Crystal & Space group & Case & Functional & Remark & Result & observed \\
\hline
free-standing (100)-cut membrane of rutile-structured TiO2 (P42/mnm) comprising 6 cationic layers & - & 1:1 replacement of oxygen by NH, 3 per side in a 54 Å² (2×2) cell & LDA on r2SCAN+rVV10 geometries & not checked against measurements & γ_surf (mean of both faces, relative to the crystal and free NH3 and H2O at 0 K) 1.95 J/m2; E_sub per O replaced by NH (referenced to the clean slab, NH3 consumed, H2O formed, negative if favored) 0.991 eV & - \\
free-standing (111) slab of nonpolar orthorhombic (Pbcn) Hf0.5Zr0.5O2 with 4 cation layers & - & indexed with a = 4.9 Å, b = 5.7 Å, c = 5.2 Å, alternating Hf/Zr layers, no adsorbates & r2SCAN+rVV10 & not checked against measurements; it may have no barrier to the lower form; only metastable & γ_surf (mean of both faces) 1.61 J/m2; relative energy with the bulk monoclinic (P21/c) phase set to zero 740.7 meV per cation; excess energy over the most stable geometry identified for the same slab 84 meV per cation; magnitude of the vacuum-level step across the film 0.12 eV & - \\
free-standing (010) slab of polar orthorhombic (Pca21) HfO2 with 6 cation layers & - & top and bottom surfaces each with 2 adsorbed H2O per 26 Å² cell, polar direction c & one-shot HSE06 on r2SCAN+rVV10 orbitals and geometries & the same calculation in r2SCAN+rVV10 missed its lab check & γ_surf (mean of both faces, relative to the crystal and free H2O at 0 K) -0.07 J/m2; binding energy per adsorbed H2O relative to the pristine film (negative for favorable binding) -1.643 eV & - \\
free-standing (100) slab of polar orthorhombic (Pca21) ZrO2 with 6 cation layers & - & top and bottom surfaces each with 2 adsorbed NH3 per 26 Å² cell, polar direction c & r2SCAN+rVV10 & not checked against measurements & γ_surf (mean of both faces, relative to the crystal and free NH3 at 0 K) 0.52 J/m2; total energy referenced to the bulk monoclinic (P21/c) crystal and isolated NH3 molecules at T = 0 K 174.7 meV per cation; bulk energy difference ΔE, parent phase minus monoclinic (P21/c) phase 34.8 meV per cation; binding energy per adsorbed NH3 relative to the pristine film (negative for favorable binding) -0.999 eV & - \\
Ag & Fm-3m & (775) surface, unreconstructed, vicinal to (111) & LDA on rescaled PBEsol geometries & not checked against measurements & γ_surf 1.25 J/m2 & Ag (Fm-3m): mean surface energy 1.14 J/m² (crystal-vapor) \\
(110)-oriented monoclinic CuAl surface & C2/m, no. 12 & outer planes as cut: Al/Cu/Al/Al at depths of 0.0/0.4/0.8/1.3 Å, axes: 12.1 × 4.1 × 6.9 Å & RPBE//rev-vdW-DF2 & not checked against measurements; the surface reconstructs far from this termination & γ_surf (at mid-range chemical potentials) 1.30 J/m2 & - \\
free-standing (110) film of 10 cation layers cut from zinc blende (F-43m) AlN & - & indexed with a = 4.4 Å, b = 4.4 Å, c = 4.4 Å, no adsorbates & HSE06 on r2SCAN+rVV10 geometries & not checked against measurements & γ_surf (mean of both faces) 2.45 J/m2; energy relative to bulk wurtzite (P63mc) 463.7 meV per cation; energy of the crystal that it was cut from relative to the bulk wurtzite (P63mc) phase 51.5 meV per cation; magnitude of the vacuum-level step across the film 0.00 eV & - \\
a free-standing (10-10) film of 12 cation layers cut from α (corundum, R-3c) Al2O3 & - & indexed on a 4.8 × 4.8 × 13.0 Å cell, at -2% biaxial strain, bare & r2SCAN on r2SCAN+rVV10 geometries & not checked against measurements & γ_surf (mean of both faces, relative to the equally strained crystal) 2.30 J/m2; energy relative to the bulk α (corundum, R-3c) phase without strain 387.3 meV per cation; energy of the equally strained crystal that it was cut from relative to the bulk α (corundum, R-3c) phase without strain 34.2 meV per cation; magnitude of the vacuum-level step across the film 0.00 eV & - \\